Computed values

| Formula | Space group | Case | Method | Remark | Isotropic ⁶⁹Ga hyperfine coupling a [MHz] | Axial ⁶⁹Ga hyperfine coupling b (A∥ = a + 2b) [MHz] |
|---|---|---|---|---|---|---|
| wurtzite gallium mononitride | P63mc, No. 186 | Ca(Ga), charge 0, spin 1/2, about Cs symmetry, nucleus: Ga with 4 N at 1.93 to 1.95 Å, 4.67 Å from the atom with the most spin, mean of 2 alike | r²SCAN on HSE06 geometries | the isotropic part lacks core polarization; in a test radical the isotropic part was over 25% off the all-electron value | -13.2 | 3.05 |